[CrO3(OH)]⁻(aq), singlet, tetrahedral structure
functional: B3LYP-D4/C-PCM with 12 explicit outer waters
average Cr–O(oxo) bond length: 1.611 Å
⟨r(Cr–OOH)⟩: 1.751 Å
mean count of donated hydrogen bonds to outer-sphere water: 1
average number of HBs accepted from the outer solvating waters: 6